DFT results

Formula & Case & Functional & Remark & Theoretical maximum gap around the Fermi energy [eV] & Theoretical HOMO-LUMO gap [eV] & measured \\
\hline
2H-ZnS & neutral Zn vacancy, 36-atom host supercell & PBE0 & doubtful: the cell, or its vacuum, may be too small for this result & 2.794 & 0.958 & undoped ZnS (2H, P63mc): band gap = 3.91 eV (2 K, gap at Gamma) \\